DFT results

rock salt Zn0.67Mg0.33O with Be on 16.7% of the cation sites, stress-free, one quasi-random Zn24Mg16Be8O48 cell
functional: DFT-LDA
remark: not checked against measurements
a: 4.165 angstrom

rutile phase of TiO2, (101) film strained 50% of the way to the lattice of IrO2, space group P21/c, the ideal rutile cell's axes
functional: DFT-LDA
remark: not checked against measurements
lattice constant a: 4.577 angstrom
unit cell parameter b: 4.496 angstrom
lattice constant c: 2.923 angstrom
volume per formula unit: 30.07 Å3
maximum deviation from 90° of the angles between lattice vectors: 0.2 °

planar-constrained hexagonal h-Al0.75Sc0.25N doped with Ti on 12.5% of cation sites and charge-balanced by 4.17% cation vacancies, fully relaxed Al28Sc12Ti6N48 supercell, one special quasi-random structure
functional: GGA-PBEsol
remark: not checked against measurements
a: 3.423 angstrom
c: 4.264 angstrom

layered hexagonal (held flat) AlN with Sc on 8.33% of the cation sites, clamped to the wurtzite phase's (0001) plane at +2% biaxial strain, one quasi-random Al44Sc4N48 cell
functional: r²SCAN
remark: not checked against measurements
a: 3.208 angstrom
c: 4.331 angstrom

Sc,Ta-codoped polar orthorhombic ZrO2 (Pca2₁) with 12.5% Sc and 12.5% Ta on the cation sites, fully relaxed Zr24Sc4Ta4O64 supercell, one special quasi-random structure
functional: HSE
remark: not checked against measurements
a: 5.249 angstrom
b-axis lattice parameter: 5.025 angstrom
c: 5.059 angstrom

layered hexagonal (held flat) AlN with Sc on 33.3% of the cation sites, clamped to the wurtzite phase's (0001) plane at +1% biaxial strain, one quasi-random Al32Sc16N48 cell
functional: r2SCAN+rVV10
remark: not checked against measurements
a: 3.294 angstrom
c: 4.437 angstrom

Hg3Tl in Pm-3m
functional: r²SCAN
lattice constant a: 4.784 angstrom
lab value: a = 4.66 Å (L1_2)

Y2Pd2In in P4/mbm
functional: r²SCAN
lattice constant a: 7.714 angstrom
lattice constant c: 3.696 angstrom

rock salt AlN with Be on 4.17% of the cation sites and Hf on 4.17% of the cation sites, stress-free, one quasi-random Al44Be2Hf2N48 cell
functional: r2SCAN+rVV10
remark: not checked against measurements
a: 4.064 angstrom

layered hexagonal Al0.75Sc0.25N alloyed with La (2.08% of the cation sublattice), flat layers imposed, fully relaxed Al35Sc12LaN48 supercell, one special quasi-random structure
functional: DFT-LDA
remark: not checked against measurements
a: 3.396 angstrom
c: 4.237 angstrom

rs-MgO, (001) thin film with in-plane lattice fixed to that of NbN, I4/mmm structure, pseudocubic frame with a ≤ b
functional: DFT-LDA
remark: not checked against measurements
lattice constant a: 4.358 angstrom
unit cell parameter b: 4.358 angstrom
lattice constant c: 4.060 angstrom
volume per formula unit: 19.28 Å3

polar orthorhombic (Pca21) Hf0.5Zr0.5O2 with Ti on 25% of the cation sites, stress-free, one quasi-random Hf12Zr12Ti8O64 cell
functional: DFT-LDA
remark: not checked against measurements
a: 5.143 angstrom
b-axis lattice parameter: 4.911 angstrom
c: 4.949 angstrom